Computed values

rev-vdW-DF2//r²SCAN+rVV10 gives the reaction O-H* + Si2Cl6 → O-SiCl3* + SiHCl3 (first ligand exchange; SiCl3 = trichlorosilyl) on amorphous SiO2 surface with 4.1 OH groups per square nanometer (computational cell spanning 1.45 nm^2) (remark: r2SCAN+rVV10 missed its lab check on barriers; a lower path may exist; one patch of a glass that a learned potential made) an activation energy from the adsorbed state of 1.55 eV, a ΔE‡ relative to separated reactants of 0.87 eV, a reverse energy barrier from the product state before desorption of 2.74 eV and an overall energy barrier including desorption (largest rise from any state to a subsequent one) of 1.55 eV.
RPBE//r²SCAN+rVV10 gives the etch step (*Ge)GeF3 + Br(g) → *Ge• + GeBrF3(g) (Br• breaking the last Ge-Ge back bond; once the site has reacted with 2 F2) on Ge(100)-(2×1) slab fully F-capped at the dimers, one F per dimer atom (in-plane supercell area: 1.28 nm2) (remark: r2SCAN+rVV10 missed its lab check on barriers; a barrierless path may exist; any barrier to the etchant's arrival is left out; its electronic state is in doubt; semilocal DFT tends to lower or remove radicals' barriers; the saddle covers only a later part of the step) an ETS − EIS of -0.16 eV.